[r²SCAN] rhombohedral Pd7P3 (No. 148): density of states at the Fermi level = 0.35 per eV per atom
[r²SCAN shifted to the HSE06 gap] monoclinic CsPdRu2O8 (No. 12): static refractive index n(0) = 3.45, high-frequency relative permittivity = 11.9, refractive index at 589 nm = 2.30, optical anisotropy Δn in the long-wavelength limit = 1.180, Δn at 589 nm = 0.615, direct optical absorption onset E_onset at 1 μm⁻¹ = 1.17 eV